HISS run on one N atom replacing one O atom in a-InGaZnO4 cooled at a rate of 3 K ps⁻¹, first coordination shell of the O site before defect formation: Ga 1.85 Å, Zn 1.97 Å, Zn 2.14 Å, In 2.21 Å (remark: a learned potential made the glass; not checked against measurements, and a related check on crystals missed; a single hole may be bound too weakly; one site in one model; includes a lasting rearrangement of the glass) finished: charge-state transition level (+1/0) under the CBM = 1.68 eV, charge-state transition level (+1/0) referenced to the VBM = 1.78 eV
HSE06 (relaxed in HSE06) run on oxygen vacancy (V_O) in amorphous indium gallium zinc oxide with In:Ga:Zn = 1:1:2, 162-atom supercell, sample 2 (remark: a learned potential made the glass; not checked against measurements; the RPA puts such levels lower in energy) finished: energy of the conduction band minimum relative to the (+2/0) transition level, between each charge state's most favourable site = -0.15 eV
HSE06 (relaxed in HSE06) run on H interstitial in 2:1:3 (In:Ga:Zn) amorphous In-Ga-Zn oxide, mean across sites (remark: a learned potential made the glass; not checked against measurements; the RPA puts such levels lower in energy) finished: E_CBM − ε(+1/-1) (hydride only for q = -1) = -0.98 eV